r2SCAN run on LiZnAsO4 (#82) finished: calculated direct gap E_g,dir = 4.110 eV
B3PW91 run on RbNaZn2P2 (#99) finished: calculated direct gap E_g,dir = 1.674 eV
evGW@r2SCAN run on TiAuGa (#216) finished: calculated direct gap E_g,dir = 1.663 eV
HSE06 run on chalcopyrite zinc tin phosphide (#122), +1.5% uniaxial strain along [110] finished: calculated direct gap E_g,dir = 1.620 eV [lab value: unstrained ZnSnP2 (I-42d): band gap 1.66 eV (298 K, direct)]
HSE06 run on LiInSi2O6 (C222) finished: calculated direct gap E_g,dir = 5.602 eV
LDA run on In6GaAlAs8 (#160), on the lattice of In6GaAlP8 (remark: doubtful: the gap is so narrow that the bands may be crossed or inverted) finished: calculated direct gap E_g,dir = 0.032 eV
DD-r2SCANH run on Be2Zn3Se5 (#160) finished: calculated direct gap E_g,dir = 3.537 eV
PBEsol run on BaAgBSe3 (C2/m), at 6 GPa finished: calculated direct gap E_g,dir = 0.579 eV
B1WC run on TiRuAl2 (#216), at 4 GPa finished: calculated direct gap E_g,dir = 1.228 eV
MN12-SX run on CsKBe2Br6 (#8), +1.5% biaxial strain in the (100) plane, other dimensions held finished: calculated direct gap E_g,dir = 4.812 eV
vdW-DF-cx run on YAgSe2 (C2), on the lattice of YAgS2 finished: calculated direct gap E_g,dir = 1.829 eV
B3LYP run on MgCdTe2 (Pmc21) finished: calculated direct gap E_g,dir = 2.690 eV
DD-RSH-CAM run on Rb2PtSe2 (Immm) finished: calculated direct gap E_g,dir = 3.277 eV
MS2 run on Ga2AlBP4 (#111) finished: calculated direct gap E_g,dir = 1.657 eV
HSE06@PBE run on Cd3ZnTe4 (P-4m2) finished: calculated direct gap E_g,dir = 1.578 eV
PBEsol run on MgYGaO4 (Imma) finished: calculated direct gap E_g,dir = 2.587 eV